Task: estimate the ωB97M-V//ωB97X-D3(BJ) result for the gas-phase dissociative ionization e⁻ + InHCl → InCl + H⁺ + 2 e⁻ (remark: not checked against measurements).
Answer: thermodynamic threshold energy at 0 K 14.26 eV